{"formula": "Ta6Co16Si7", "sg": "Fm-3m", "xc": "DFT (r2SCAN)", "Ta 5d electron count per atom (filled states)": 4.0, "centre of gravity of the occupied Ta 5d states with respect to the Fermi energy [eV]": -2.90, "Co 3d electron count per atom (filled states)": 7.9, "centre of gravity of the occupied Co 3d states with respect to the Fermi energy [eV]": -2.43, "Si 3p electron count per atom (filled states)": 3.1, "centre of gravity of the occupied Si 3p states with respect to the Fermi energy [eV]": -4.78}
{"formula": "inverse Heusler RhFe2Si", "xc": "DFT (r2SCAN)", "Fe 3d electron count per atom (filled states)": 6.8, "centre of gravity of the occupied Fe 3d states with respect to the Fermi energy [eV]": -2.66, "Rh 4d electron count per atom (filled states)": 8.4, "centre of gravity of the occupied Rh 4d states with respect to the Fermi energy [eV]": -3.69, "Si 3p electron count per atom (filled states)": 3.1, "centre of gravity of the occupied Si 3p states with respect to the Fermi energy [eV]": -4.82}
{"formula": "Zn11RhLa", "sg": "No. 12", "xc": "DFT (r2SCAN)", "La 5d electron count per atom (filled states)": 3.3, "centre of gravity of the occupied La 5d states with respect to the Fermi energy [eV]": -2.19, "La 4f electron count per atom (filled states)": 0.2, "centre of gravity of the occupied La 4f states with respect to the Fermi energy [eV]": -1.87, "Rh 4d electron count per atom (filled states)": 8.8, "centre of gravity of the occupied Rh 4d states with respect to the Fermi energy [eV]": -2.54}
{"formula": "CaNa4Si2Te6", "sg": "No. 5", "xc": "r²SCAN+rVV10", "Si 3p electron count per atom (filled states)": 2.5, "Te 5s electron count per atom (filled states)": 1.8, "occupied Te 5s band center relative to the valence band maximum [eV]": -10.10, "Te 5p electron count per atom (filled states)": 4.8, "occupied Te 5p band center relative to the valence band maximum [eV]": -1.43}